Simulation summary

When Y3Pd3Al8 [C2/m] is calculated with r2SCAN meta-GGA, the DOS(EF) is 0.32 per eV per atom.
When Ca2ZnMnO5 [Cmc2_1] is calculated with r2SCAN+U, the heat of formation is -2.46 eV atom⁻¹.
When Sc4Ru2Sn5 [P2/m] is calculated with r2SCAN meta-GGA, the ε″ (interband, 3 eV) is 19 and the ε″ (interband, 5 eV) is 8.2.
We ran r2SCAN meta-GGA on the 119Sn Mössbauer spectrum of Ca2CoSn2 [C2/m] and found that its mean isomer shift δ with respect to CaSnO3 or SnO2 is 1.89 mm/s.